Computed values

AlAs in F-43m, under a constant hydrostatic pressure of 8 GPa, in shear on (111) along [11-2], other stresses relaxed, stress and strain counted from the hydrostatic state by r2SCAN meta-GGA -> bond distance r_Al–As (bond with the largest elongation, shear strain 17.5%) 2.406 Å, bond distance r_Al–As (bond with the largest elongation, shear strain 21%) 2.410 Å, bond distance r_Al–As (bond with the largest elongation, shear strain 24.5%) 2.415 Å, bond distance r_Al–As (bond with the largest elongation, shear strain 28%) 2.420 Å, bond distance r_Al–As (bond with the largest elongation, shear strain 31.5%) 2.425 Å, bond distance r_Al–As (bond with the largest elongation, shear strain 35%) 2.430 Å